Simulation summary

Compound, Case, Functional, Remark, ⟨τph-def⁻¹⟩ at 2 THz [ns⁻¹], ⟨τph-def⁻¹⟩ at 3 THz [ns⁻¹], ⟨τph-def⁻¹⟩ at 4 THz [ns⁻¹], ⟨τph-def⁻¹⟩ at 6 THz [ns⁻¹], ⟨τph-def⁻¹⟩ at 8 THz [ns⁻¹], ⟨τph-def⁻¹⟩ at 12 THz [ns⁻¹]
4H-SiC, "I-for-C substitution, 4H, hex. C site, net charge +3, 1E+20 defects/cc, excl. free-carrier scattering", HSE06 (partly with r²SCAN force constants) + T-matrix and Boltzmann transport, "the same calculation in r2SCAN missed its lab check on dopants that give free carriers; the defect's scattering is probably a little low; from a small supercell, whose images affect the defect strongly", 2.2, 33, 770, 77, 130, 140